DFT results

r2SCAN on r2SCAN+rVV10 geometries gives a surface Hf atom (bonded to 6 O and H, and to Si of the adsorbate; 0.8 Å below the adsorbate-free surface's top heavy atom) beside reacted Si2H6 (split into SiH3 (on O) and SiH3 (on Hf)) on HfO2(-111) (monoclinic, clean surface) (0.76 nm⁻² coverage) (remark: other products may be lower) a ground-state Bader charge of Hf of 2.61 e and a final-state Bader charge of Hf, including the core-hole charge of 2.73 e.